When Ag3ZnAl6 (P-3m1) is calculated with PBEsol, the unit-cell parameter a is 2.931 Å, the c-axis lattice parameter is 21.67 Å, the ρ is 5.674 g/cc, the mean nearest-neighbor separation is 2.737 Å and the shortest interatomic distance d<sub>min</sub> is 2.709 Å.